{"compound": "3R-MoS2", "space_group": "R3m", "system": "-1% uniaxial strain along [1-100]", "method": "GFN1-xTB (tight binding)", "remark": "doubtful: it relaxed to a cell whose proportions differ from the given one's by over 8%", "strain energy [meV per atom]": 0.786, "σ (uniaxial, tension positive) [GPa]": -1.406}
{"compound": "ordered Ga₀.₅Al₀.₅N", "space_group": "R3m, rhombohedral", "system": "-1% (10-10) biaxial strain", "method": "r²SCAN", "strain energy [meV per atom]": 2.936, "mean in-plane stress σ_∥ (positive = tensile) [GPa]": -4.357}
{"compound": "TaPtAl", "space_group": "F-43m", "system": "-3.6% uniaxial strain along [110], other dimensions held", "method": "LDA", "strain energy [meV per atom]": 24.25, "σ (uniaxial, tension positive) [GPa]": -12.27}
{"compound": "BeZnS2", "space_group": "P-4m2", "system": "+3% biaxial strain in the (001) plane, other dimensions held", "method": "PET-OMat-S (machine-learned potential)", "strain energy [meV per atom]": 16.04, "mean in-plane stress σ_∥ (positive = tensile) [GPa]": 4.702}
{"compound": "PbO", "space_group": "Imm2, orthorhombic", "system": "-0.8% (001) biaxial strain", "method": "TPSS", "strain energy [meV per atom]": 0.587, "mean in-plane stress σ_∥ (positive = tensile) [GPa]": -0.629}
{"compound": "SnSi₅", "space_group": "P3m1, trigonal", "system": "-1.5% (0001) biaxial strain", "method": "mBEEF", "strain energy [meV per atom]": 7.028, "mean in-plane stress σ_∥ (positive = tensile) [GPa]": -3.158}
{"compound": "HfZrSnS₆", "space_group": "Cm, monoclinic", "system": "+2% (001) biaxial strain", "method": "vdW-DF3-opt1", "strain energy [meV per atom]": 7.962, "mean in-plane stress σ_∥ (positive = tensile) [GPa]": 2.791}
{"compound": "YSc₂InN₄", "space_group": "P4/mmm, tetragonal", "system": "+2% (001) biaxial strain", "method": "r²SCAN", "strain energy [meV per atom]": 10.86, "mean in-plane stress σ_∥ (positive = tensile) [GPa]": 6.793}
{"compound": "Al2SnSe", "space_group": "I-42d", "system": "+1% biaxial strain in the (110) plane", "method": "GGA-PBEsol", "strain energy [meV per atom]": 1.676, "mean in-plane stress σ_∥ (positive = tensile) [GPa]": 0.999}
{"compound": "Ag₂B₂SeTe₃", "space_group": "C2, monoclinic", "system": "+3% (001) biaxial strain", "method": "PET-OMat-S (machine-learned potential)", "strain energy [meV per atom]": 9.308, "mean in-plane stress σ_∥ (positive = tensile) [GPa]": 2.173}
{"compound": "K₂NaBi", "space_group": "P6₃/mmc, hexagonal", "system": "-3% (0001) biaxial strain", "method": "r²SCAN", "strain energy [meV per atom]": 8.716, "mean in-plane stress σ_∥ (positive = tensile) [GPa]": -1.240}
{"compound": "Pb₄SnS₄Se", "space_group": "R-3m, rhombohedral", "system": "+2% (0001) biaxial strain", "method": "vdW-DF-cx", "strain energy [meV per atom]": 4.824, "mean in-plane stress σ_∥ (positive = tensile) [GPa]": 1.492}
{"compound": "CdHgSeTe", "space_group": "R3m, rhombohedral", "system": "+3% (0001) biaxial strain", "method": "GGA-PBEsol", "strain energy [meV per atom]": 13.10, "mean in-plane stress σ_∥ (positive = tensile) [GPa]": 2.181}
{"compound": "Zn2SnSiN4", "space_group": "I-4", "system": "+2% biaxial strain in the (001) plane", "method": "LDA", "strain energy [meV per atom]": 6.426, "mean in-plane stress σ_∥ (positive = tensile) [GPa]": 4.411}
{"compound": "wurtzite GaP", "space_group": "P63mc", "system": "+2.4% biaxial strain in the (10-10) plane", "method": "GGA-PBEsol", "strain energy [meV per atom]": 12.12, "mean in-plane stress σ_∥ (positive = tensile) [GPa]": 4.136}
{"compound": "RuIn₃", "space_group": "P4₂/mnm, tetragonal", "system": "-1.2% (110) biaxial strain", "method": "PET-OMat-S (machine-learned potential)", "strain energy [meV per atom]": 3.308, "mean in-plane stress σ_∥ (positive = tensile) [GPa]": -1.937}